First-principles data

DFT-HSE06 gives a Ru-on-Pd substitution in kotulskite (palladium monotelluride) (space group P63/mmc, no. 194) (sublattice concentration 1/16) a density of electronic states g(E) within roughly 0.4 eV on either side of the Fermi level of 0.413 states/eV per atom.
DFT-HSE06 gives the (110) surface of tetragonal Ru3GeSi2 (space group P4/mmm, no. 123) (d_slab = 8.3 Å) a vacuum work function of 4.86 eV.
DFT-HSE06 gives an Al-on-In substitution (4-fold site) in triclinic SrPt2In2 (space group P-1, no. 2) (sublattice concentration 1/12) a density of electronic states g(E) within roughly 0.4 eV on either side of the Fermi level of 0.398 states/eV per atom.
HISS gives the (001) surface of monoclinic TiBi4 (space group C2/c, no. 15) (d_slab = 6.8 Å) a valence band maximum below the vacuum level of 4.59 eV.
DFT-r2SCAN predicts that a P-on-Se substitution (site 5 of 6) in trigonal MgCdSe2 (space group P3m1, no. 156) (sublattice concentration 1/24) has a substitutional energy of 3.14 eV.
PBEsol+DMFT gives a Sb-on-Si substitution (site 1 of 2) in tetragonal MoSi7C8 (space group I-4m2, no. 119) (sublattice concentration 1/14) a largest screened d-shell local moment in the paramagnetic phase of 1.014 μ_B and a largest equal-time local magnetic moment of any d shell of 1.969 μ_B.
DFT-r2SCAN gives monoclinic SnGeSi2O8 (space group P2/m, no. 10) a lattice parameter a of 4.375 Å, a lattice constant b of 2.856 Å and a c-axis length of 8.809 Å.
DFT-PBEsol gives Se substituting for S (4-fold site) in Ta9Ni2S6 (space group P-62m) (16.7% Se) a density of electronic states g(E) within roughly 0.4 eV on either side of the Fermi level of 0.486 states/eV per atom.
DFT (LDA) gives a Se-on-P substitution (next to 4 In) in monoclinic In2AlN2P (space group Pm, no. 6) (sublattice concentration 1/4) (remark: doubtful: it includes the strain energy of another functional's geometry) a substitutional energy of -0.07 eV.
DFT-PBEsol predicts that the (001) surface of orthorhombic La2In (space group Pnma, no. 62) (d_slab = 9.8 Å) has a vacuum work function of 3.26 eV.
DFT-r2SCAN gives neutral interstitial Au in cubic AuSnSb (space group F-43m, no. 216) (24 atoms/cell) a largest atomic shift in the host crystal of 0.092 Å.
sX-LDA gives the (001) surface of triclinic InSeO3F (space group P-1, no. 2) (d_slab = 19.6 Å) a computed minimum direct band gap of 4.841 eV.
r2SCAN+rVV10+SOC gives a sheet of rhombohedral NbPo2H (space group R3m, no. 160) (2L) an EA of 3.55 eV.
TM predicts that the (110) surface of tetragonal LaPtAs (space group I41md, no. 109) (d_slab = 7.4 Å) (remark: doubtful: the gap is so narrow that the bands may be crossed or inverted) has a computed minimum direct band gap of 0.163 eV.
r2SCAN+rVV10 gives monoclinic LaCoC2 (space group Cc, no. 9) a computed band-gap energy of 0.00 eV.
DFT-r2SCAN gives a neutral Se vacancy in a sheet of Hf3Se2 (20-atom cell) an out-of-plane distance between the outermost atoms of 5.744 Å, an average displacement of first-nearest-neighbor atoms away from the defect site of -0.036 Å and a largest atomic shift in the host crystal of 0.046 Å.